Calculated properties

compound; symmetry; system; theory; remark; result
Cd2HgZn2Se5; R3m; -; MACE-MPA-0 (machine-learned potential); -; "C44 13.04 GPa; Voigt-Reuss-Hill Poisson ratio ν_VRH 0.344; polycrystalline longitudinal sound velocity 3.384 km s⁻¹; polycrystalline transverse sound velocity 1.650 km s⁻¹; Debye temperature (elastic) 182.5 K"
Mg₃Ga₂Al; -; (010)-oriented film, about 7 Å thick ({001} on the underlying tetragonal axes), with In for the outermost Mg; r2SCAN-L; doubtful; electronic density of states near the Fermi level (within about 0.2 eV) 0.421 states/eV per atom